Computed values

compound; symmetry; system; functional; remark; result
ordered In₀.₁₂₅Al₀.₈₇₅N; Cm, No. 8; As-on-N substitution, ordered compound, not a random alloy, Wyckoff site 2a, 4 × Al at d_avg = 1.94 Å; HSE06 hybrid DFT; -; "shortest As–N bond length, q = +6 1.84 angstrom; As displacement from the ideal lattice site, charge state +6 1.44 angstrom; shortest As–N bond length, q = +2 2.00 angstrom; As displacement from the ideal lattice site, charge state +2 0.32 angstrom; shortest As–Al bond length, q = +1 2.32 angstrom; As displacement from the ideal lattice site, charge state +1 0.08 angstrom"
orthorhombic Ta₃N₅; -; As-on-Ta substitution, site 8f (6 × N, mean bond length 2.09 Å); DD-RSH-CAM; this charge state isn't settled; "shortest As–N bond length, q = +4 1.73 angstrom; As displacement from the ideal lattice site, charge state +4 0.73 angstrom; shortest As–N bond length, q = +3 1.80 angstrom; As displacement from the ideal lattice site, charge state +3 0.55 angstrom; shortest As–N bond length, q = 0 1.79 angstrom; As displacement from the ideal lattice site, charge state 0 0.18 angstrom"
wurtzite AlN; P63mc; As on N's site; HSE06 hybrid DFT; -; "shortest As–N bond length, q = +6 1.86 angstrom; As displacement from the ideal lattice site, charge state +6 1.45 angstrom; shortest As–N bond length, q = +3 1.96 angstrom; As displacement from the ideal lattice site, charge state +3 0.53 angstrom; shortest As–Al bond length, q = +2 2.30 angstrom; As displacement from the ideal lattice site, charge state +2 0.18 angstrom"
ScAl7N8; Cm; As on Al's site, an ordered alloy, on the 2a site with 4 N neighbours at a mean 1.91 Å; DD-RSH-CAM; -; "shortest As–N bond length, q = -4 2.04 angstrom; As displacement from the ideal lattice site, charge state -4 0.94 angstrom"